Formula  Symmetry  Case  Method  Remark  Substitution energy [eV]
Ta8Pt  Fmmm  point defect Zr_Ta (next to 8 Ta), 1/32 substitution  r2SCAN meta-GGA  -  0.55
MgZn5Te6  P3m1  point defect Sb_Te (site 5 of 6), 1/18 substitution  PBEsol+D3(BJ)  doubtful: it includes the strain energy of another functional's geometry  1.50
YbOBr  P4/nmm  I substituting for Br, 1 in 8  optB86b-vdW  doubtful: it includes the strain energy of another functional's geometry  0.52
In2Ga2Al3As7  Cm  point defect Sb_As (site 3 of 4), 1/14 substitution  HSE06 hybrid DFT  doubtful: it includes the strain energy of another functional's geometry  0.79
calcium fluorotitanate  C2/m  point defect Y_Ca, 1/4 substitution  r2SCAN+rVV10  -  -0.60
ScZrN  P3m1  C substituting for N, 1 in 9  r2SCAN+D3(BJ)-ATM  -  2.16
Ga5N2PAs2  R3m  point defect Si_As (site 2 of 2), 1/8 substitution  r2SCAN+rVV10+SOC  doubtful  1.11
SrZn2O3  Immm  point defect Hg_Zn, 1/18 substitution  HSE06 hybrid DFT  -  3.42
Ca5SbP2  Fmmm  S substituting for P, 1 in 8  PET-MAD-S 1.6 (machine-learned potential)  -  -1.27
Ta2Nb2CrC5  R-3m  point defect Ti_Ta, 1/8 substitution  r2SCAN+rVV10  doubtful: it includes the strain energy of another functional's geometry  -0.76
VMo7  R-3m  point defect Nb_V, 1/4 substitution  r2SCAN+SOC  doubtful: it includes the strain energy of another functional's geometry  0.11
Sn2Ge5  Cm  point defect P_Ge (site 3 of 10), 1/30 substitution  PET-OMAD-S (machine-learned potential)  -  0.02
Cr4Al13Si4  I-4m2  point defect Ni_Si, 1/8 substitution  DFT (PBEsol)  -  0.24
platinum(IV) selenide  R-3m  point defect Bi_Pt, 1/8 substitution  rVV10  -  1.00
D022 vanadium trialuminide  I4/mmm  point defect Li_V, 1/9 substitution  r2SCAN+SOC  -  1.55
CaZr3N4  P63/mmc  point defect Hf_Zr (site 2 of 2), 1/18 substitution  DFT (PBEsol)  -  -0.07
CaYPd4In2  P-6m2  Sc substituting for Ca, 1 in 4  PET-MAD-S 1.6 (machine-learned potential)  -  -0.13
wurtzite-stannite copper cadmium germanium sulfide  Pmn21  point defect Bi_Ge, 1/4 substitution  DFT-LDA  doubtful: it includes the strain energy of another functional's geometry  1.56
Heusler ScPd2Al  -  point defect Si_Al, 1/8 substitution  r2SCAN+SOC  -  0.61
Fe3Al2Si3  P-1  Sn substituting for Al (15-fold site), 1 in 8  PET-OMat-S (machine-learned potential)  -  1.60
phi-AgIn2  -  vanadium-for-In substitution, 1/16 substitution  HSE06 hybrid DFT  -  0.64
La4RuZn2  C2/m  point defect Pd_Ru, 1/4 substitution  DFT (PBEsol)  -  -0.62
A15 Nb3Si  Pm-3n  point defect Au_Si, 1/8 substitution  r2SCAN meta-GGA  -  1.08
Y5Sb3  P63/mcm  point defect Pb_Sb, 1/12 substitution  HSE06 hybrid DFT  doubtful: it includes the strain energy of another functional's geometry  1.03